AlGa6Y2 (space group P-3m1, #164) was studied in r2SCAN, where its abs. cross section per particle volume (small sphere in water, 400–700 nm) equals 9.9 μm²/μm³ and its abs. cross section per particle volume (small sphere in water, 700–1350 nm) equals 3.3 μm²/μm³.
Within r2SCAN, Hf4Fe7Si6 (space group Im-3m) is found to have a magnetization of 0.28 T and a spin polarization P at the Fermi energy of -56 %.
BiPt2Pd (space group Imma, #74) was studied in r2SCAN, where its average QTAIM atomic volume of Pd equals 15.9 Å³, its average QTAIM atomic volume of Pt equals 18.9 Å³ and its average QTAIM atomic volume of Bi equals 17.9 Å³.
Sn3Y10Sb3 (space group P-62m, #189) was studied in r2SCAN, where its abs. cross section per particle volume (small sphere in water, 400–700 nm) equals 15 μm²/μm³ and its abs. cross section per particle volume (small sphere in water, 700–1350 nm) equals 6.0 μm²/μm³.
mercury(I) sulfate (Hg2SO4) (space group P2/c, #13) was studied in HSE06, where its computed minimum direct band gap equals 4.03 eV, its computed band gap with SOC equals 3.15 eV and its computed spin-orbit-corrected direct band-gap energy equals 4.03 eV.
NpCsBr6 (space group R-3m, #166) was studied in r²SCAN+rVV10, where its m_h* (ab plane) equals 3.8 m_0 and its hole mass parallel to the c-axis equals 13 m_0.
Within r2SCAN, Cu6MgO8 (space group Fm-3m) is found to have a wavelength at the reflectance minimum of 500 nm and a reflectivity at the bottom of the spectral dip of 24 %.
Within r²SCAN shifted to the HSE06 gap, T′-lanthanum cuprate is found to have a refractive index at 589 nm (E ⊥ c) of 2.68 and a refractive index at 589 nm for light polarized along c of 2.02.
FeLiBr3 (space group Ama2, #40) was studied in r²SCAN+U+rVV10, where its magnetization M equals 0.00 μ_B/atom.
C15H10F3N5O2 (space group P-1) was studied in r²SCAN+rVV10, where its heat of formation equals -0.21 eV atom⁻¹.
Within r²SCAN+rVV10, Sr2HoPaBi4 (space group P2/m) (remark: 4f levels left out) is found to have a formation energy relative to the convex hull of 6 meV atom⁻¹, a ρ_calc of 8.45 g/cc and a formation energy with SOC of -0.897 eV atom⁻¹.
Within r²SCAN+rVV10, GaBa3As (space group C2/m, #12) (remark: elastically unstable) is found to have an elastic constant C11 of 36.9 GPa, an elastic constant C12 of 8.1 GPa, an elastic constant C13 of 18.8 GPa, an elastic constant C22 of 45.3 GPa, an elastic constant C23 of 15.1 GPa and an elastic constant C33 of 39.6 GPa.
Within r2SCAN, InTi2N (space group P63/mmc, #194) is found to have a titanium 3d occupation number per atom of 2.7, a titanium 3d band centre (filled states only, Fermi level at zero) of -2.53 eV, an indium 5s occupation number per atom of 1.1, an indium 5s band centre (filled states only, Fermi level at zero) of -6.01 eV, an indium 5p occupation number per atom of 2.3 and an indium 5p band centre (filled states only, Fermi level at zero) of -3.34 eV.
Within r²SCAN shifted to the HSE06 gap, RhLaCa3O6 (space group R-3c, #167) is found to have a threshold energy for direct absorption of 1 per micrometer of 3.94 eV, a computed absorption onset energy minus bandgap of 0.14 eV, a threshold energy for direct absorption of 10 per micrometer of 4.27 eV, a direct optical absorption coefficient α at λ = 589 nm of 0.00 per μm and a photovoltaic efficiency limit of a 0.5 μm film from direct optical transitions of 0.1 %.
Within r²SCAN+rVV10 shifted to the HSE06 gap, Gd2H2I3Br (space group P3m1, #156) is found to have a threshold energy for direct absorption of 1 per micrometer of 4.20 eV, a computed absorption onset energy minus bandgap of 0.30 eV, a threshold energy for direct absorption of 10 per micrometer of 4.65 eV, a direct optical absorption coefficient α at λ = 589 nm of 0.00 per μm and a photovoltaic efficiency limit of a 0.5 μm film from direct optical transitions of 0.0 %.
Within r2SCAN, SnPt2Pd4 (space group C2/m, #12) is found to have a compression modulus of 199 GPa.